{"compound": "Nb₃W₂Mo", "space_group": "P3m1", "method": "PBE", "lattice parameter a [Å]": 4.568, "lattice parameter c [Å]": 5.609, "ρ [g/cm^3]": 12.16, "mean nearest-neighbour distance [Å]": 2.787, "shortest W nearest-neighbour distance [Å]": 2.783, "longest W–neighbour distance in the first coordination sphere [Å]": 2.826}